{"formula": "one Rh atom on free-standing monolayer 1H-MoS2 with one S vacancy in the upper face, at 2% biaxial tension", "case": "where it lands from above, in a periodic sheet of 80 atoms", "xc": "HSE06+rVV10 on r2SCAN+rVV10 geometries", "top filled electronic level, measured from the vacuum level on the side where the atom sits [eV]": -6.15, "LUMO energy relative to the vacuum level on the atom's side [eV]": -4.65}
{"formula": "one Zn atom on free-standing pristine monolayer 1T-PtSe2", "case": "where it lands, in a periodic sheet of 48 atoms", "xc": "HSE06+rVV10 on r2SCAN+rVV10 geometries", "top filled electronic level, measured from the vacuum level on the side where the atom sits [eV]": -5.39, "LUMO energy relative to the vacuum level on the atom's side [eV]": -3.96}
{"formula": "one Mn atom on free-standing pristine monolayer h-BN, at 4% biaxial tension", "case": "where it lands, in a periodic sheet of 72 atoms", "xc": "HSE06+rVV10 on r2SCAN+rVV10 geometries", "top filled electronic level, measured from the vacuum level on the side where the atom sits [eV]": -4.62, "LUMO energy relative to the vacuum level on the atom's side [eV]": -1.52}
{"formula": "free-standing monolayer 1H-MoS2 with a vacancy of one Mo and three of its S neighbours (cut from the upper face)", "case": "in a periodic sheet of 77 atoms", "xc": "HSE06+rVV10 on r2SCAN+rVV10 geometries", "highest filled level relative to the vacuum (upper face) [eV]": -6.18, "lowest empty level relative to the vacuum (upper face) [eV]": -4.74}
{"formula": "single Zn adatom on a free-standing h-BN monolayer containing a single N vacancy", "case": "where it lands from above, in a periodic sheet of 71 atoms", "xc": "HSE06+rVV10 on r2SCAN+rVV10 geometries", "top filled electronic level, measured from the vacuum level on the side where the atom sits [eV]": -4.09, "LUMO energy relative to the vacuum level on the atom's side [eV]": -2.45}
{"formula": "single Bi atom on free-standing ML 1H-MoSe2 with one empty Se column", "case": "where it lands, in a periodic sheet of 79 atoms", "xc": "r2SCAN+rVV10", "top filled electronic level, measured from the vacuum level on the side where the atom sits [eV]": -5.27, "LUMO energy relative to the vacuum level on the atom's side [eV]": -4.91}
{"formula": "one gallium atom on a suspended hexagonal BN single layer containing a double vacancy", "case": "where it lands, in a periodic sheet of 70 atoms", "xc": "HSE06+rVV10 on r2SCAN+rVV10 geometries", "top filled electronic level, measured from the vacuum level on the side where the atom sits [eV]": -4.65, "LUMO energy relative to the vacuum level on the atom's side [eV]": -2.69}
{"formula": "one ruthenium atom on a suspended hexagonal BN single layer containing a double vacancy", "case": "where it lands, in a periodic sheet of 70 atoms", "xc": "r2SCAN+rVV10", "top filled electronic level, measured from the vacuum level on the side where the atom sits [eV]": -4.72, "LUMO energy relative to the vacuum level on the atom's side [eV]": -3.38}